{"formula": "β-GaS", "sg": "P63/mmc", "case": "sheet, 3 layers", "xc": "revPBE+D3(BJ)", "calculated lowest direct band-gap energy E_dir [eV]": 2.031, "measured": "bulk GaS (P63/mmc): smallest direct gap 2.8 eV (298 K, approximate one-photon absorption edge)"}
{"formula": "TiMo3CN3", "sg": "P3m1, no. 156", "case": "V_{Mo}⁰ (site 3 of 3), simulation box of 32 atoms", "xc": "DFT (PBEsol)", "N(E) within ~0.4 eV of E_F [states/eV per atom]": 0.354}